- Ta4CoNi [No. 97]: r2SCAN heat of formation -0.2 eV per atom
- AgCd2GaS4 [Pmn21]: r2SCAN+rVV10 heat of formation -0.7 eV per atom
- MnCu3Si8P12 [No. 1]: HSEsol heat of formation -0.3 eV per atom
- D022 VNi3: r2SCAN heat of formation -0.2 eV per atom
- SbAs3Se6 [P-1]: r2SCAN+rVV10 heat of formation -0.2 eV per atom
- MgHg2Cd2Te5 [No. 5]: r2SCAN heat of formation -0.5 eV per atom
- V24Mo24C24Se [No. 157], no spin: r2SCAN heat of formation -0.3 eV per atom
- MnRu3 [No. 194]: OFR2 heat of formation 0.0 eV per atom
- SrZnOSe [No. 186]: HSE06 heat of formation -1.9 eV per atom
- Zn7Ni8PdO16 [No. 166]: r2SCAN+U heat of formation -1.3 eV per atom
- AuGa [Pnma]: PBEsol heat of formation -0.3 eV per atom
- Be32TeSe31 [P-43m]: r2SCAN heat of formation -0.9 eV per atom